Simulation summary

intermetallic TaNbW6 in Cmmm, no. 65 by DFT (r2SCAN) -> atomic volume 16 A^3/atom